formula & case & theory & remark & ligand uptake energy (negative = exothermic) [eV] \\
\hline
HfF4(100) with one added HfF4 unit & reaction Hf(Me2amd)* + F* + H(Me2amd)(g) → Hf(Me2amd)2* + HF(g) (Me2amd = N,N'-dimethylacetamidinate) at the added Hf atom (originally bonded to 6 F), 1.52 nm² cell & RPBE//r2SCAN+rVV10 & not checked against measurements & 0.71 \\
ScF3(100) at its fivefold site & reaction ScI* + F* + SiI4(g) → ScI2* + SiFI3(g) at a top Sc atom (originally bonded to 5 F), 1.62 nm² cell & RPBE//r2SCAN+rVV10 & not checked against measurements; a state may be metastable; includes a rearrangement of the surface & 0.36 \\